First-principles data

baddeleyite-type HfO2, tungsten–vacancy complex (W_Hf–v_O), charge 0, spin 1, on the O site with 4 Hf at a mean 2.20 Å, about C1 symmetry, nucleus: Hf with 6 O at 2.01 to 2.27 Å, 3.32 Å from the atom with the most spin by r²SCAN on HSE06 geometries (remark: hardly checked against measurements for such a metal; the isotropic part lacks core polarization) => A_iso(¹⁷⁷Hf) -9.82 MHz, axial part (A∥ − A_iso)/2 of the ¹⁷⁷Hf hyperfine tensor -0.79 MHz